Compound & Symmetry & Method & Result \\
\hline
Ba4As2Te & Pnma & r²SCAN+rVV10 & total magnetic moment per atom 0.00 μB per atom \\
KLaFe12O20 & F23 & r²SCAN+U & ρ 3.88 g/cc; formation energy ΔE$_{cp}$ relative to the most competing phases 141 meV/atom \\